Computed values

| Formula | Case | Functional | Remark | log10 k_fwd (k_fwd in s⁻¹, adsorbed reactant) at 250 °C |
|---|---|---|---|---|
| amorphous SiO2 with 4.1 OH per nm² | reaction O-H* + HfCl4 → O-HfCl3* + HCl at a full inhibitor layer of butanoic acid (bound by nPrCOOH + OH* → C4H7O2* + H2O; 3.4 per nm²), 1.45 nm² cell, gas at 10 Pa | transition-state theory on HSE06-D3(BJ)//r2SCAN+rVV10 | not checked against measurements; from a constrained structure, not a true saddle; one patch of a glass that a learned potential made; the slab has a lower form; with estimated vibrations | -7.4 |